First-principles data

- Magnéli phase V<sub>5</sub>O<sub>9</sub> (10-1) (space group #2): DFT-r2SCAN surface energy γ 1.11 J m-2
- PaZnGa (space group P63/mmc), (10-12) surface: DFT-r2SCAN surface energy γ 1.38 J m-2
- Ag<sub>2</sub>CdZn<sub>3</sub>Ga<sub>2</sub>S<sub>8</sub> (011) (space group #1): DFT-r2SCAN surface energy γ 0.37 J m-2
- GeSbS (100) (space group #12): r2SCAN+rVV10 surface energy γ 0.18 J m-2
- Sr<sub>2</sub>Pt<sub>2</sub>Cu (112) (space group #71): DFT-r2SCAN surface energy γ 0.85 J m-2
- Mo<sub>4</sub>GaAlC<sub>2</sub> (20-21) (space group #187): DFT-r2SCAN surface energy γ 1.96 J m-2
- CaZnTeS (10-10) (space group #156): DFT-r2SCAN surface energy γ 0.40 J m-2
- Cs<sub>4</sub>RuO<sub>5</sub> (010) (space group #5): DFT-r2SCAN surface energy γ 0.27 J m-2
- defect chalcopyrite zinc gallium telluride (101): r2SCAN+rVV10 surface energy γ 0.50 J m-2
- strontium orthosilicate (131) (space group #36): DFT-r2SCAN (remark: perhaps lowered by a distortion) surface energy γ 0.04 J m-2
- wurtzite-stannite Ag<sub>2</sub>HgGeS<sub>4</sub> (110): DFT-r2SCAN surface energy γ 0.21 J m-2
- Sc<sub>5</sub>OsZn<sub>4</sub> (10-17) (space group #166): DFT-r2SCAN surface energy γ 1.59 J m-2
- Sn₄Pd₂Pr (space group Pnma), (3 0 1) face: r2SCAN+rVV10 (remark: perhaps lowered by a distortion) surface energy γ 0.84 J m-2
- gadolinium indate (11-20) (space group #185): DFT-r2SCAN surface energy γ 0.98 J m-2
- BaMgTe2 (space group Pnma), (100) surface: r2SCAN+rVV10 surface energy γ 0.59 J m-2
- Hf<sub>4</sub>N (221) (space group #64): r2SCAN+rVV10 surface energy γ 2.37 J m-2
- MgGaAl (116) (space group #141): DFT-r2SCAN surface energy γ 0.63 J m-2
- Th<sub>4</sub>AlGe (211) (space group #97): r2SCAN+rVV10 surface energy γ 1.45 J m-2
- Fe<sub>5</sub>Ni<sub>2</sub> (110) (space group #139): DFT-r2SCAN surface energy γ 2.36 J m-2
- Sr<sub>3</sub>Ga<sub>4</sub>O<sub>9</sub> (131) (space group #35): DFT-r2SCAN (remark: may be polar) surface energy γ 1.14 J m-2
- SrCo2In9 (space group P6/mmm), (10-10) surface, no spin: DFT-r2SCAN surface energy γ 0.76 J m-2
- Al<sub>2</sub>SiSe (211) (space group #122): r2SCAN+rVV10 surface energy γ 0.97 J m-2
- Zr<sub>4</sub>Cu<sub>3</sub> (112) (space group #139): DFT-r2SCAN surface energy γ 1.82 J m-2
- Cd<sub>2</sub>ZnSe<sub>3</sub> (010) (space group #44): r2SCAN+rVV10 surface energy γ 0.49 J m-2